GGA-PBEsol run on cubic perovskite thallium cadmium fluoride (remark: doubtful: two programs disagree under PBEsol) finished: E_f = -1.97 eV/atom
r²SCAN run on CaAg₅AlGa intermetallic in Cmcm, No. 63 finished: E_f = -0.09 eV/atom
r²SCAN run on MnFe₃ intermetallic in P4/mmm, No. 123 (remark: doubtful: it includes the strain energy of another functional's geometry) finished: E_f = 0.17 eV/atom
HSE run on PdAl₆ intermetallic in P4/mmm, No. 123 finished: E_f = -0.25 eV/atom
GGA-PBEsol run on magnesium tin bromide MgSnBr₆ in P312, No. 149 finished: E_f = -1.03 eV/atom
RPA@r2SCAN run on B2 TiNi in Pm-3m finished: E_f = -0.33 eV/atom [measured: formation enthalpy = -67 kJ/mol (B2)]
rev-vdW-DF2 run on Nb₃TeS₅ in P31m, No. 157 finished: E_f = -1.05 eV/atom
TM run on MoW₃S₇Te in P3m1, No. 156 (remark: doubtful: it includes the strain energy of another functional's geometry) finished: E_f = -0.81 eV/atom
GGA-PBEsol run on lead selenide Pb₆Se₅ in C2/m, No. 12 finished: E_f = -0.40 eV/atom
HSE run on rubidium potassium zinc selenide RbKZnSe in F-43m, No. 216 finished: E_f = -0.59 eV/atom
r²SCAN run on Y₂IrNi₃ intermetallic in R-3m, No. 166 finished: E_f = -0.54 eV/atom
AM05 run on Os2Al3Ga in C2 finished: E_f = -0.46 eV/atom